{"compound": "CaPt", "space_group": "Cmcm", "system": "no spin", "method": "r²SCAN", "density [g/cm³]": 8.56, "cohesive energy [eV/atom]": 4.82, "states at Fermi level [per eV per atom]": 0.132}
{"compound": "LaRhBi", "space_group": "F-43m", "method": "r²SCAN", "density [g/cm³]": 9.28, "cohesive energy [eV/atom]": 4.70, "states at Fermi level [per eV per atom]": 1.854}
{"compound": "TlAlF4", "space_group": "P4/mmm", "experiment": "density 6.09 g/cm³ (tetragonal)", "method": "r2SCAN+rVV10", "density [g/cm³]": 6.19, "cohesive energy [eV/atom]": 4.89}
{"compound": "Sr2BiNbO6", "space_group": "P21/c", "method": "r²SCAN", "density [g/cm³]": 6.48, "energy above competing phases [meV/atom]": 39, "cohesive energy [eV/atom]": 5.63}
{"compound": "LiTcN2", "space_group": "P6_3/mmc", "method": "r²SCAN", "density [g/cm³]": 6.05, "energy above competing phases [meV/atom]": 6, "cohesive energy [eV/atom]": 4.94}
{"compound": "LaRu4Ir4Ga8", "space_group": "I4/mmm", "method": "r²SCAN", "density [g/cm³]": 11.98, "energy above competing phases [meV/atom]": 38, "cohesive energy [eV/atom]": 5.22, "states at Fermi level [per eV per atom]": 0.50}
{"compound": "needle-like SrHfSe3", "method": "r2SCAN+rVV10", "density [g/cm³]": 6.56, "energy above competing phases [meV/atom]": 2, "cohesive energy [eV/atom]": 5.23}
{"compound": "MgTe", "space_group": "P6_3/mmc", "experiment": "MgTe (phase not stated): density 3.86 g/cm³, cohesive energy 2.86 eV per atom (heats of formation)", "method": "r2SCAN+rVV10", "density [g/cm³]": 4.01, "cohesive energy [eV/atom]": 3.10}
{"compound": "CaZn5", "space_group": "P6/mmm", "method": "r²SCAN", "density [g/cm³]": 5.97, "energy above competing phases [meV/atom]": -20, "cohesive energy [eV/atom]": 1.84, "states at Fermi level [per eV per atom]": 0.31}
{"compound": "CsSnF5", "space_group": "Cm", "method": "r²SCAN", "density [g/cm³]": 4.99}
{"compound": "Ir3Zn2Ge", "space_group": "P4/nmm", "method": "r²SCAN", "density [g/cm³]": 15.83, "energy above competing phases [meV/atom]": 18, "cohesive energy [eV/atom]": 4.94, "states at Fermi level [per eV per atom]": 0.19}
{"compound": "Rb2Au3Bi", "space_group": "R3m", "method": "PBE", "density [g/cm³]": 7.69, "energy above competing phases [meV/atom]": 37, "cohesive energy [eV/atom]": 2.50, "states at Fermi level [per eV per atom]": 0.09}
{"compound": "KTlWO4", "space_group": "P212121", "method": "r2SCAN+rVV10", "density [g/cm³]": 6.35, "energy above competing phases [meV/atom]": -6, "cohesive energy [eV/atom]": 5.38}
{"compound": "AsPO4", "space_group": "Cm", "method": "r²SCAN", "density [g/cm³]": 3.60, "energy above competing phases [meV/atom]": 22, "cohesive energy [eV/atom]": 4.79}
{"compound": "K2NiF4-type Rb2ZnF4", "method": "r²SCAN", "density [g/cm³]": 4.44, "energy above competing phases [meV/atom]": -12, "cohesive energy [eV/atom]": 3.78}
{"compound": "K2Na2BaSb2", "space_group": "R3m", "method": "r2SCAN+rVV10", "density [g/cm³]": 3.39, "energy above competing phases [meV/atom]": 48, "cohesive energy [eV/atom]": 2.45}
{"compound": "MnP2", "space_group": "Pnnm", "method": "r²SCAN", "density [g/cm³]": 4.77, "energy above competing phases [meV/atom]": 45, "cohesive energy [eV/atom]": 3.73, "states at Fermi level [per eV per atom]": 0.31}
{"compound": "Rb3TlCl4", "space_group": "P4/mmm", "method": "r2SCAN+rVV10", "density [g/cm³]": 4.35, "energy above competing phases [meV/atom]": 2, "cohesive energy [eV/atom]": 3.27}
{"compound": "SrGeS2", "space_group": "P21", "method": "r²SCAN", "density [g/cm³]": 3.85, "energy above competing phases [meV/atom]": 43, "cohesive energy [eV/atom]": 4.28}
{"compound": "Nb3GeC", "space_group": "Cmcm", "method": "PBEsol", "density [g/cm³]": 8.35, "states at Fermi level [per eV per atom]": 0.45}
{"compound": "Ca(ClO2)2", "space_group": "Ccce", "experiment": "Ca(ClO2)2 (phase not stated): density 2.71 g/cm³ (298 K)", "method": "r²SCAN", "density [g/cm³]": 2.83, "energy above competing phases [meV/atom]": 262, "cohesive energy [eV/atom]": 3.22}
{"compound": "ScF3", "space_group": "Pnma", "experiment": "density 4 g/cm³ (ScF3(II), orthorhombic, X-ray density, metastable phase made at 100 kbar)", "method": "PBEsol", "density [g/cm³]": 3.98}
{"compound": "Li5AuO4", "space_group": "C2/m", "method": "r²SCAN", "density [g/cm³]": 4.85, "energy above competing phases [meV/atom]": -17, "cohesive energy [eV/atom]": 3.93}
{"compound": "CsNb3S6", "space_group": "P-31m", "method": "r²SCAN", "density [g/cm³]": 3.74, "energy above competing phases [meV/atom]": 99, "cohesive energy [eV/atom]": 5.09, "states at Fermi level [per eV per atom]": 0.46}